rev-vdW-DF2 predicts that the band of the wag of CH2 bonded to C and Ru (the higher in wavenumber of 2 such; one mode per cell) at the reacting site after the step Ru(dmbd)(CO)3 → Ru(dmbd)(CO)2* + CO* (dmbd = 2,3-dimethylbutadiene) on bare Mo(110) (1.1 nm² cell) (remark: not checked against measurements; the product may have lower forms) has an infrared intensity (per cell, field normal to the surface) of 0.2 km/mol.